Calculated properties

Hg1 Mg2 Ti1 (P4/mmm)
functional: PBEsol
E_form: -0.08 eV atom⁻¹

Ba1 Mg2 O8 P2 (P-3)
functional: LDA
remark: doubtful: it includes the strain energy of another functional's geometry
E_form: -2.97 eV atom⁻¹

F1 H3 Pb1 (Pnma)
functional: rVV10
E_form: -0.21 eV atom⁻¹

Ca2CdPSb (Cmc21), -1% uniaxial strain along [100]
functional: r2SCAN
lattice parameter a: 4.326 Å
lattice constant b: 16.36 Å
unit-cell parameter c: 7.626 Å
mass per unit volume: 4.250 g/cc
average nearest-neighbor distance ⟨d_NN⟩: 2.789 Å
minimum distance from Ca to its nearest neighbors: 2.860 Å

Sr2Pd2Al (Fdd2), +2% biaxial strain in the (001) plane, other dimensions held
functional: PET-OMat-S (machine-learned potential)
strain energy E_s: 7.005 meV per atom
mean biaxial stress (tension positive): 2.120 GPa

La2 Mn4 Sn4 Y1 (Immm), under an applied pressure of 2 GPa
functional: PBEsol+DMFT
remark: not the ground state
computed band-gap energy: 0.00 eV

Ta2CoIrSi2 (P-4m2)
functional: r2SCAN
remark: doubtful
m_h* (harmonic average over directions): 0.544 m0

In3AsSb2 (P-3m1), P-3m1 order with 33% unlike pairs
functional: PBEsol+D3(BJ)
average DOS within approximately ±0.4 eV of the Fermi level: 0.543 states/eV per atom

Ta5V3N8 (Amm2)
functional: r2SCAN+SOC
average DOS within approximately ±0.4 eV of the Fermi level: 0.229 states/eV per atom

Ge2 Pd1 (Cmce), uniaxial [001] strain of +3%
functional: r2SCAN
V/N: 17.6 Å3/atom

Cu1 Ge1 In1 S3 (Ama2)
functional: PBEsol
E_form: -0.34 eV atom⁻¹

MnPd3Co3Pt (P4mm), on the lattice of MnFe3Co3Pt
functional: optB88-vdW
magnetic moment per atom: 1.12 Bohr magnetons per atom

Ni5Ag3In4 (P3m1), +4.5% uniaxial strain along [11-20]
functional: v2-sregTM
average DOS within approximately ±0.4 eV of the Fermi level: 0.612 states/eV per atom

H5 K2 Sc1 (P4/mmm), at the lattice parameters of K2AlH5
functional: r2SCAN
computed band-gap energy: 2.33 eV

Ir1 W5 (Cmmm)
functional: LDA
remark: doubtful: it includes the strain energy of another functional's geometry
E_form: 0.11 eV atom⁻¹

LiBa4Nb3O12 (Im-3m)
functional: GW (G0W0 from r2SCAN)
computed minimum vertical band gap: 4.292 eV
median of the energy distribution of optical transitions: 9.688 eV